Calculated properties

GB diffusion of Pd in the Σ5 (310)[001] symmetric tilt GB of fcc Rh
functional: DFT-PBEsol
remark: the same calculation in r2SCAN missed its lab check
energy of the substitutional Pd above the most stable state of Pd there: 0.00 eV
energy of the pair of substitutional Pd and a vacancy on Rh sites above the most stable state of Pd there: 1.41 eV
energy of the Pd interstitial or interstitialcy above the most stable state of Pd there: 1.16 eV